DFT results

[rev-vdW-DF2] Ni substituting for one N atom 2.4 Å below the N-terminated (10-11) surface of TaN in the ε phase: z(Ni) − z(top atoms of clean surface) = -1.97 Å, displacement Δr of Ni from its nominal lattice site = 0.50 Å, shortest d(Ni–N) = 2.14 Å, shortest d(Ni–Ta) = 2.24 Å, net Bader charge of Ni = -0.82 e, Δr_max (host atoms) = 0.53 Å